{"formula": "D022 Al3Ti(112) / 4 atomic planes of hcp Ru(0001) / D022 Al3Ti(112) junction", "case": "stack listed bottom to top, 3:13:3 surface unit cells, maximum strain 2.6%, twist between close-packed rows of successive crystals 19° then 19°, leads twinned", "xc": "r2SCAN meta-GGA", "remark": "an idealized interface", "interlayer spacing (between the lower Al3Ti and the Ru) [Å]": 2.19, "minimum interatomic distance d_min(Al–Ru) from the lower Al3Ti slab to the Ru layer [Å]": 2.44, "minimum interatomic distance d_min(Ti–Ru) from the lower Al3Ti slab to the Ru layer [Å]": 2.35}
{"formula": "L12 Al3Sc(111) / 4 atomic planes of rock-salt TiN(001) / L12 Al3Sc(111) junction", "case": "bottom to top, 3:10:3 surface-cell matching, strain up to 2.3%, close-packed rows parallel, leads aligned", "xc": "r2SCAN meta-GGA", "remark": "an idealized interface", "Al3Sc/TiN interfacial spacing (Al3Sc underneath) [Å]": 2.56, "shortest interfacial Al-N distance, bottom Al3Sc to TiN [Å]": 2.08, "shortest interfacial Al-Ti distance, bottom Al3Sc to TiN [Å]": 2.81, "shortest interfacial Sc-N distance, bottom Al3Sc to TiN [Å]": 2.35, "shortest interfacial Sc-Ti distance, bottom Al3Sc to TiN [Å]": 3.02}